Ti4Mn16AlGa3 (No. 215) was studied in vdW-DF2, where its total magnetic moment per atom equals 0.02 μB per atom.
Sr4MoWO8 (No. 65) was studied in AM05 (remark: doubtful), where its formation energy equals -2.63 eV/atom.
A neutral Li vacancy defect (Vac_Li) in Li2HgBr4 (No. 111) (28-atom cell) was studied in r²SCAN, where its total spin moment m_s of the cell equals 1 μ_B and its maximum local spin moment equals 0.151 μ_B.
Within r²SCAN, the (001) surface plane of GaP (No. 136) (5.8 Å film) is found to have a calculated E_g of 0.80 eV. Measurements on bulk GaP (zinc-blende, F-43m) find a band gap of 2.3 eV (indirect).
Within r²SCAN+D3(BJ)-ATM+SOC, a neutral Zn vacancy (11-fold site) in Ir2AuZn4 (Cmmm) (28-atom cell, from the pure elements) is found to have a formation enthalpy of 2.26 eV.
Within r²SCAN, a film, in (110) orientation, of LaAgCu (about 8 Å thick (on the ordered crystal's own axes), with Lu for the outermost La) is found to have an E_vac − E_F of 2.95 eV.
A film, in (010) orientation, of TlCdSb (about 10 Å thick, with Na for the outermost Tl) was studied in vdW-DF-C09, where its electron affinity χ equals 3.22 eV.
The (11-20) surface plane of In5N4P (No. 160) (7.2 Å film) was studied in HSE06 (remark: doubtful: it includes the strain energy of another functional's geometry), where its surface energy equals 0.92 J/m2.
Within MS1, a neutral Mg vacancy defect (Vac_Mg) in MgB2C2 (No. 58) (60-atom cell) is found to have a calculated maximum gap around the Fermi energy of 1.623 eV and a calculated E_gap (HOMO-LUMO) of 0.000 eV.
Hf substituting for Y (Hf_Y) (next to 6 S) in Y6Se2S3 (No. 12) (1 in 18) was studied in PBEsol, where its substitution energy equals 1.97 eV.
B-Ta2O5 was studied in MS2 (remark: doubtful: it includes the strain energy of another functional's geometry), where its formation energy equals -2.94 eV/atom. Measurements on Ta2O5 (phase not stated) find a formation enthalpy of -488.8 kcal/mol, or -3.028 eV/atom (298 K, combustion calorimetry).
H substituting for O (H_O) (site 3 of 3) in thortveitite (Sc2Si2O7) (1 in 21) was studied in mBEEF (remark: doubtful: it includes the strain energy of another functional's geometry), where its substitution energy equals 6.96 eV.
Within PET-OMat-S (machine-learned potential), the (10-11) surface of corundum-type V2O3 (R-3c) (6.0 Å film) is found to have a surface energy of 1.68 J/m2.
Within MACE-MPA-0 (machine-learned potential), the (100) surface of Au4In2SnSb (I4/mmm) (14.0 Å film) is found to have a surface energy of 0.32 J/m2.
Within r²SCAN, the (010) surface plane of BaAu2SnS4 (No. 23) (3.8 Å film) is found to have an electron affinity χ of 3.70 eV.
The (100) surface of SrMgAu5 (I-4m2) (3.6 Å film) was studied in mBEEF, where its calculated E_g equals 0.00 eV.
Within HSE06, Li substituting for Ag in Pd5Au4Ag2 (P-1) (1 in 6) is found to have a density of states within about 0.4 eV of the Fermi energy of 0.297 states/eV per atom.
Within r²SCAN, a (010) film of Sr3Al2Ge2 (about 7 Å thick, with In for the outermost Al) is found to have a calculated E_g of 0.00 eV.
Within GW (G0W0@r²SCAN), Ga4VO8 (C2/m) (remark: doubtful) is found to have a calculated maximum gap around the Fermi energy of 2.384 eV.
Within vdW-DF2, Te substituting for Po (Te_Po) in Sr2MgPoO6 (No. 12) (1 in 4) (remark: doubtful: it includes the strain energy of another functional's geometry) is found to have a substitution energy of -1.70 eV.
A neutral Pd vacancy (site 2 of 2) in Sc5RuPd4 (P4/mmm) (40-atom cell) was studied in r²SCAN, where its average displacement of first-nearest-neighbor atoms away from the defect site equals -0.017 angstrom and its maximum atomic displacement in the host lattice equals 0.124 angstrom.
Within r²SCAN+SOC, Br substituting for Se (Br_Se) in La5GaSe4 (No. 87) (1 in 12) is found to have a density of states within about 0.4 eV of the Fermi energy of 0.483 states/eV per atom.
Within HSE06, a neutral Mg-on-In antisite (next to 1 Al, 4 In and 7 Mg) in Mg5In6Al (Immm) (36-atom cell, from the pure elements) (remark: doubtful: it includes the strain energy of another functional's geometry) is found to have a formation enthalpy of 0.00 eV.
Within HSE06, LaAg4Zn8 (No. 12) is found to have a density of states within about 0.4 eV of the Fermi energy of 0.399 states/eV per atom.